Computed values

* a-InGaZnO<sub>4</sub> at a low density of 5.53 g/cm³, Ga atom (bonded to 4 O; 3.58 Å from the defect) at an O vacancy holding one H (charge -1; as H on metal; the missing O was bonded to 1 In, 1 Ga and 2 Zn; nearest metals Ga at 1.9 Å, Zn at 2.0 Å, In at 2.2 Å, Zn at 2.7 Å and Ga at 3.5 Å): HSE06 on r²SCAN geometries (remark: such values missed their lab check; a learned potential made the glass; it may ionize in a larger cell; metals trap two of the electrons, and in HSE06 such forms are almost never as stable as charge +1) quadrupole coupling C_Q of ⁷¹Ga 16.8 MHz